Computed values

Calculations on Ca3NSb (Pm-3m) with DFT (PBEsol) yield a lattice constant a of 4.810 Å. In experiments on it, a = 4.854 Å (cubic antiperovskite).